DFT results

- Ca3H5Cl (Cmcm): r2SCAN minimum calcium–hydrogen bond distance d<sub>min</sub> 2.19 Å, d<sub>NN</sub>(H–H) 2.45 Å, minimum calcium–chlorine bond distance d<sub>min</sub> 2.91 Å
- LaBi3Te6 (P21/m): r²SCAN+rVV10 average Bader charge of La 1.71 e, average Bader charge of Bi 0.81 e, average Bader charge of Te -0.69 e
- Ca<sub>3</sub>RhIn<sub>3</sub>Ge<sub>2</sub> (P-62m): r2SCAN EFG tensor eigenvalue V<sub>zz</sub> for Ca 0.61 ×10²¹ V/m², Ca-site field-gradient asymmetry parameter 0.96, modulus of the calcium nuclear quadrupole coupling e²Qq/h 0.600 MHz, max. NQR freq. (Ca) 0.116 MHz, EFG tensor eigenvalue V<sub>zz</sub> for Rh 4.43 ×10²¹ V/m², Rh-site field-gradient asymmetry parameter 0.00
- NiCN<sub>2</sub> (P6<sub>3</sub>/mmc): r²SCAN shifted to the HSE06 gap ordinary-ray index of refraction at a wavelength of 589 nm 2.04, c-axis refractive index at 589 nm 3.46